| formula | system | method | remark | result |
|---|---|---|---|---|
| H-free amorphous silicon oxycarbide with 9 at.% C (Si42C10O64 model) | reaction Si-C + H2O → Si-OH + H-C of one molecule with one Si-C bond, at one 1.87 Å bond picked as typical, with the attacked Si bonded to 2 O and 2 C, and the leaving C to 4 Si at angles of 101°, 105° and 127° to the bond | transition-state theory on r2SCAN+rVV10 | not checked against measurements; the glass is a bond-switching model; no tunnelling or back reaction | base-10 logarithm of the ZPE-inclusive rate prefactor in s⁻¹ at 25 °C 14.5; common logarithm of the rate constant in s⁻¹ at T = 400 °C, given a molecule neighboring the bond -3.7; log10 per-bond rate (s⁻¹, equilibrated with 1 bar of gas, 400 °C) -12.2; base-10 logarithm of the ZPE-inclusive rate prefactor in s⁻¹ at 400 °C 13.3; common logarithm of the rate constant in s⁻¹ at T = 900 °C, given a molecule neighboring the bond 3.1; log10 per-bond rate (s⁻¹, equilibrated with 1 bar of gas, 900 °C) -4.9 |
| khatyrkite (copper dialuminide) | - | RPBE + Boltzmann transport | the same calculation in r2SCAN missed its lab check | phonon-limited electrical resistivity along a at 373 K 7.38 micro-ohm cm; phonon-limited electrical resistivity along c at 373 K 6.90 micro-ohm cm; average electrical resistivity over crystal directions at 373 K, phonon scattering only 7.21 micro-ohm cm |
| CNH(a) → NH(a) + C(a) on TiAl(110) (γ phase, Al-terminated) | - | r2SCAN+rVV10//rev-vdW-DF2 | not checked against measurements; the slab's lower magnetic state isn't used | reaction energy with each species adsorbed separately -1.13 eV |
| a-Si3N4 with 4.3 NH2/nm² and 4.3 NH/nm² | reaction MoO2Br2 → MoO2Br2* (in which the surface's Si-N bond parts) at a full inhibitor layer of acetic acid (bound by AcOH + NH2* → C2H3O2* + NH3; 4.3 per nm²), less one molecule per cell,, 1.16 nm² cell, gas at 10 Pa | transition-state theory on optB88-vdW//r2SCAN+rVV10 | not checked against measurements; its edge-sharing tetrahedra may be unusually reactive; one patch of a glass that a learned potential made; the product can fall back, so it assumes a further step that takes 1 s; the slab has a lower form; with estimated vibrations | log10 of the net turnover frequency in s⁻¹ at 250 °C, neglecting competing reactions -1.1; log10 of the net turnover frequency in s⁻¹ at 400 °C, neglecting competing reactions -3.8; log10 of the net turnover frequency in s⁻¹ at 550 °C, neglecting competing reactions -5.6 |
| second transition state in the aqueous cleavage of the Ge-N bond of Ge(OH)3-NH2 (a cluster model of the oxidised surface of a nitride of Ge) by H2O2 (keeping its O-O bond) | 3 further explicit waters, etchant at 1 mol/L, associative path; at this point: Ge-O forms | B3LYP-D4/C-PCM | - | Ge-N bond distance (bond to the leaving group) 1.993 Å; imag. freq. (abs. value) 50 cm-1; d(Ge–O) of the forming bond 3.019 Å; attack angle relative to the bond to the leaving group 172 deg |
| reaction of HF with Ge(OH)3(OGeF3) in water to give GeF4 and Ge(OH)4 | undissociated molecules at 1 mol/L in pure water, no explicit solvent | r2SCAN-D4/SMD//B3LYP-D4 | checked against only a few measurements; the continuum hydrates HF too weakly | G(products) − G(reactants) at 25 °C -10.4 kJ/mol |
| bare (10-10)-oriented GaN substrate | etch step *NH + HF(g) → F (on 1 Ga) + *NH-H (HF splitting its H-F bond; once the site has reacted with 1 HF), 0.99 nm² cell | transition-state theory on rev-vdW-DF2//r2SCAN+rVV10 | not checked against measurements; a higher saddle may lie on the way | log10 of the reaction rate per free site in s⁻¹ from the gas phase at 1 Torr and 250 °C 4.2; log10 of the reaction rate per free site in s⁻¹ from the gas phase at 1 Torr and 600 °C 3.6; log10 of the rate constant in s⁻¹ for passage from the adsorbed state through the TS at 25 °C -2.1; log10 of the rate constant in s⁻¹ for passage from the adsorbed state through the TS at 250 °C 4.4; log10 of the rate constant in s⁻¹ for passage from the adsorbed state through the TS at 600 °C 7.9 |
| a free-standing (100) film of 3 cation layers cut from body-centred tetragonal (P42/mnm) ZnO | indexed on a 5.5 × 5.5 × 3.3 Å cell, bare | r2SCAN+rVV10 | not checked against measurements | cation sublattice layer spacing L1–L2 (L1 at the surface, both faces averaged) 2.584 Å |